vertical heterostructure of MoS2, WS2 and MoS2 monolayers stacked AbA CaC AbA from the bottom up, anion positions in capital letters, lowest plane first, strained to remove the lattice mismatch by HSE06 on r2SCAN+rVV10 geometries (remark: not checked against measurements) => contribution of layer 2 from the bottom to the conduction band minimum 0.00 %, contribution of layer 3 from the bottom to the conduction band minimum 50 %